Simulation summary

## orthorhombic ZnGeN2 (Pna21), (100) surface, 10.9 Å film
revPBE+D3(BJ) results
remark: doubtful: it includes the strain energy of another functional's geometry
surface energy σ: 2.15 J/m2

## MgCdZn3S5 (R3m, rhombohedral)
GGA-PBEsol results
elastic stiffness coefficient c13: 45.69 GPa
elastic stiffness coefficient c33: 128.2 GPa
elastic stiffness coefficient c44: 20.72 GPa

## In4Ga2Al2SbAs7 (Amm2, orthorhombic)
GGA-PBEsol results
mixing energy relative to In2GaAlSb4 and In2GaAlAs4 in the Pmm2 structure: 5.564 meV per atom

## Li2AgSb(100) surface (Cmcm, orthorhombic), 12.1 Å slab
GGA-PBE results
conduction band minimum below the vacuum level: 2.94 eV